{"compound": "Ta3W2Mo3P8", "space_group": "Pm", "method": "PBEsol", "near-Fermi-level density of states (DOS, window half-width ≈ 0.4 eV) [states/eV per atom]": 0.392}
{"compound": "trigonal AuV8Ta3", "space_group": "P3m1", "method": "PBEsol", "near-Fermi-level density of states (DOS, window half-width ≈ 0.4 eV) [states/eV per atom]": 1.018, "Hill shear modulus [GPa]": 73.51, "Hill Young's modulus EH [GPa]": 197.0, "elastic constant C11 [GPa]": 312.4, "elastic constant C12 [GPa]": 153.0, "elastic constant C13 [GPa]": 152.2}
{"compound": "rhombohedral Al2V5C3", "space_group": "R-3m", "method": "r2SCAN+D3(BJ)-ATM", "near-Fermi-level density of states (DOS, window half-width ≈ 0.4 eV) [states/eV per atom]": 0.480}
{"compound": "CaRhSiN", "space_group": "P4/nmm", "system": "neutral N-on-Si antisite, 32-atom cell", "method": "HISS", "near-Fermi-level density of states (DOS, window half-width ≈ 0.4 eV) [states/eV per atom]": 0.106}